First-principles data

* Mg2Se3S (Pm): DFT (r2SCAN) (remark: doubtful: the cell and its end members may not have kept one structure) energy of mixing ΔE_mix (reference states: MgSe₂ and MgS₂, both in space group R3̄m) 13.70 meV atom⁻¹